Simulation summary

PET-MAD-S 1.6 (machine-learned potential) run on tetragonal Mo2 Pt12 W1 [I4/m, No. 87] finished: volume = 15 Å³/atom